AlN, Ga$_\text{Al}$–V$_\text{Al}$ pair, charge -1, spin 1, about C1 symmetry, nucleus: Al with 4 N at 1.86 to 1.89 Å, 3.8 Å from the atom with the most spin, mean of 2 alike by PBEsol on HSE06 geometries => quadrupole coupling eQVzz/h of ²⁷Al 2.90 MHz, net spin on the atom (in its Voronoi cell) 0.002 electrons